HSE06 on r2SCAN geometries run on a-In–Ga–Zn–O with cation ratio In:Ga:Zn = 1:3:6, Zn atom (bonded to 5 O; 3.71 Å from the defect) at an O vacancy with one H 2.9 Å away (charge -1; as H on metal; the missing O was bonded to 1 Ga and 2 Zn; the metals nearest to the vacant site are Ga at 1.5 Å, Zn at 1.7 Å, Zn at 1.8 Å, Zn at 2.7 Å and Ga at 3.3 Å) (remark: such values missed their lab check; a learned potential made the glass; metals trap two of the electrons, and in HSE06 such forms are almost never as stable as charge +1) finished: quadrupole coupling C_Q of ⁶⁷Zn = -6.2 MHz